formula; symmetry; system; method; remark; result
amorphous phase of In-Ga-Zn-O with 4:2:3 cation stoichiometry; -; "O atom (bonded to 2 In and 2 Zn; 3.38 Å from the defect) at an O vacancy holding one H (charge -1; as H on metal; the missing O was bonded to 1 In, 1 Ga and 2 Zn; nearest metals In at 1.4 Å, In at 2.1 Å, In at 2.1 Å, Zn at 3.0 Å and Ga at 3.4 Å)"; HSE06 on r²SCAN geometries; "such values missed their lab check; a learned potential made the glass; metals trap two of the electrons, and in HSE06 such forms are almost never as stable as charge +1"; ¹⁷O QCC (C_Q) -1.96 MHz
α-Al2O3; R-3c; Ga on Al's site next to interstitial O, charge 0; r2SCAN meta-GGA; -; "O Bader charge (one atom, 1.2 Å from the defect center) -0.84 e; O Bader charge (one atom, 1.3 Å from the defect center) -0.89 e; O Bader charge (one atom, 1.9 Å from the defect center) -1.60 e; O Bader charge (one atom, 2.0 Å from the defect center) -1.57 e; average net Bader charge of 2 aluminum atoms at a distance of 2.1 Å from the defect centre 2.52 e; O Bader charge (one atom, 2.2 Å from the defect center) -1.60 e"
the reaction Ta(NH2)F5* → Ta(HF)(NH)F4* on N-terminated ε-TaN(10-11); -; -; optB88-vdW//rev-vdW-DF2; "the same calculation in rev-vdW-DF2 missed its lab check; a bond is so stretched that an adsorbate may be little more than its pieces; the barrier may be far too high, as the path may not begin at the reactant's lowest pose; only an estimate, as no saddle converged"; reaction barrier measured from the adsorbed reactant 1.32 eV
one Mo atom on a free-standing trigonal-prismatic (1H) WSe2 monolayer with two adjacent Se top-bottom pairs missing; -; -; HSE06+rVV10 on r²SCAN+rVV10 geometries; "not checked against measurements; leaving the opening costs more"; E_b for penetration through the sheet, from the landing site 1.18 eV
reaction CHFCl2(g) → CFCl2(g) + H(g); -; -; r²SCAN-D4//ωB97X-D3(BJ); not checked against measurements; bond dissociation energy at 0 K 3.87 eV
threefold-coordinated Ga with a dangling bond, bonded to two As and one O, near the interface of Al2O3 on the Ga-terminated GaAs(001) surface; -; 0.5 Å into the GaAs from interface 2, the lower cation-terminated (001) face of GaAs against Al2O3, total charge +1, reaction: Ga-H + H on an anion → bare Ga + H2; r2SCAN meta-GGA; "one path at one site in one model; only H's modes are counted; not checked against measurements"; "zero-point energy contribution to the forward reaction barrier for hydrogen (¹H) -0.135 eV; ΔZPE of the forward barrier for D -0.096 eV; zero-point shift of the backward barrier, protium -0.011 eV; zero-point energy correction to the reverse barrier for deuterium -0.008 eV; zero-point energy contribution to ΔE of reaction, with hydrogen -0.124 eV; reaction-energy shift from zero-point motion for ²H -0.088 eV"
monoclinic (P21/c) ZrO2 with La on 6.25% of the cation sites and compensating vacancies on 1.56% of the O sites; -; stress-free, one quasi-random Zr30La2O63 cell; r2SCAN meta-GGA; not checked against measurements; "pseudocubic short-axis length 5.176 angstrom; intermediate pseudocubic lattice parameter 5.267 angstrom; length of the longest pseudocubic cell edge 5.343 angstrom"
a-HfO2 with an OH site density of 6.7 sites/nm²; -; "reaction O-H* + MoCl5 → O-MoCl4* + HCl at a full inhibitor layer of aniline (bound by aniline + OH* → C6H6N* + H2O; 4.2 per nm²), 1.19 nm² surface unit cell, gas-phase pressure of 10 Pa"; transition-state theory on r²SCAN+rVV10; "not checked against measurements; one patch of a glass that a learned potential made; the adsorbed precursor is ionized, so this holds only at about one per cell; with estimated vibrations"; "log10 of the forward prefactor in s⁻¹ at 400 °C, with the adsorbed state as the initial state 10.7; log10 of the first-order rate constant for reaction of the adsorbed species, in s⁻¹, at 400 °C -7.9"